Calculated properties

Ga2O3 with an amorphous structure, Ga atom (bonded to 4 O; 3.59 Å from the defect) at an O vacancy (charge +2; the missing O was bonded to 3 Ga; nearest metals Ga at 2.4 Å, Ga at 2.7 Å, Ga at 2.8 Å, Ga at 3.0 Å and Ga at 3.0 Å) | r2SCAN (remark: such values missed their lab check; a learned potential made the glass) | nuclear quadrupole coupling constant C_Q of ⁷¹Ga -6.2 MHz | asymmetry η_Q of the quadrupole coupling tensor 0.50
wurtzite GaN (P63mc), Mn on Ga's site next to a vacancy of Ga, charge -2, spin 3/2, about Cs symmetry, nucleus: Ga with 4 N at 1.94 to 1.96 Å, 3.21 Å from the atom with the most spin, mean of 2 alike | PBEsol on HSE06 geometries (remark: may be spin-contaminated) | nuclear quadrupole coupling constant (NQCC) of gallium-69 4.95 MHz | N↑ − N↓ in the atom's Voronoi cell 0.004 electrons
CF3C(O)CC(CF3)O adsorbed on Al/Cu-terminated θ-CuAl2(101) | RPBE//rev-vdW-DF2 (remark: the same calculation in rev-vdW-DF2 missed its lab check) | E_form using H2O, CH4, HF and H2 gases as references 11.56 eV
O vacancy near the interface of nitrided SiO2 on 4H-SiC(11-20), within a-SiO2, 5.3 Å beyond interface 1, first shell of 2 Si | HISS (remark: one site in one model; the same calculation in HSE06 missed its lab check) | effective correlation energy U for defect charge q = +1 -0.88 eV